Calculated properties

Compound & Theory & Remark & Shortest interatomic distance to Cu at the top of the lowest hopping barrier [Å] & Adatom height at the transition state of the easiest hop, relative to the clean surface's outermost atom [Å] & q$_{Bader}$ at the saddle point of the easiest hop [e] & Size of the adatom's Hirshfeld spin moment at the activated state of the easiest hop [μB] \\
\hline
individual Y atom on the (111) surface of Cu & r2SCAN+rVV10 & - & 2.56 & 2.06 & 1.42 & 0.00 \\
isolated W adatom on a pseudomorphic Cu monolayer on Rh(111) & DFT (PBEsol) & the added element's arrangement is assumed & 2.32 & 1.54 & 0.36 & 1.92 \\